First-principles data

[hybrid DFT (HSE06)] rhombohedral LaAlO3 (space group R-3c), temperature: 300: lattice thermal conductivity along c at 300 K by the Boltzmann equation in HSE06 = 10.72 W/(m K) [measured: thermal conductivity = 0.32 W/(cm K) (single crystal, substrate at superconducting YBCO bolometer operating temperature)]
[DFT (r2SCAN)] Mg2ScCr3Se8 (space group R-3m): magnetic moment = 0.00 μB/atom